Calculated properties

The Ta_Sn defect in orthorhombic Ca2SnO4 (calcium tin oxide) (Pbam) (on 1 of 4 sublattice sites) was studied in HSE06, where its computed largest energy gap near the Fermi level equals 3.876 eV and its computed gap between the highest occupied and lowest unoccupied levels equals 0.000 eV. Experiment gives undoped Ca2SnO4 (Pbam) a band gap of 5.05 eV.
Within HSE06, the Cl_O defect (2-fold site) in monoclinic NaBiHf2O6 (sodium bismuth hafnium oxide) (C2/m) (on 1 of 18 sublattice sites) is found to have a computed largest energy gap near the Fermi level of 2.024 eV, a computed gap between the highest occupied and lowest unoccupied levels of 1.694 eV, a M_tot per cell of 1 Bohr magnetons and a highest spin moment of any atom of 0.182 Bohr magnetons.
rhombohedral YScAl2N4 (yttrium scandium aluminum nitride) (R3m) was studied in HSE06, where its computed largest energy gap near the Fermi level equals 1.293 eV and its computed gap between the highest occupied and lowest unoccupied levels equals 1.293 eV.
Within HSE06, the V_As^{0} defect (next to 3 Al and 1 In) in monoclinic InAl5As6 (indium aluminum arsenide) (C2) (periodic cell with 48 atoms) is found to have a computed largest energy gap near the Fermi level of 0.922 eV, a computed gap between the highest occupied and lowest unoccupied levels of 0.554 eV, a M_tot per cell of 1 Bohr magnetons and a highest spin moment of any atom of 0.133 Bohr magnetons.
The Na_Sn^{0} defect (site 1 of 2) in rhombohedral NaLiSn2Br6 (sodium lithium tin bromide) (R3) (periodic cell with 30 atoms) was studied in LC-ωPBE (remark: doubtful), where its computed largest energy gap near the Fermi level equals 4.127 eV and its M_tot per cell equals 1 Bohr magnetons.
Within HSE06, the V_Sc^{0} defect in monoclinic YScGa2N4 (yttrium scandium gallium nitride) (P2/m) (periodic cell with 32 atoms) is found to have a computed largest energy gap near the Fermi level of 2.654 eV and a computed gap between the highest occupied and lowest unoccupied levels of 0.000 eV.
Within HSE06, a neutral H interstitial in Zn6S5Se (Cm) (36-atom cell) is found to have a computed largest energy gap near the Fermi level of 1.367 eV, a computed gap between the highest occupied and lowest unoccupied levels of 1.066 eV, a M_tot per cell of 1 Bohr magnetons and a highest spin moment of any atom of 0.155 Bohr magnetons.
The Mg_Y defect in rocksalt YN (Fm-3m) (on 1 of 16 sublattice sites) was studied in HSE06, where its computed largest energy gap near the Fermi level equals 1.311 eV and its computed gap between the highest occupied and lowest unoccupied levels equals 0.000 eV. When undoped YN (Fm-3m) is measured, the band gap is 1.5 eV.